DFT results

- Sn5Sb in Cm, (010) surface plane, film thickness 9.1 Å: PBE calculated band gap 0.00 eV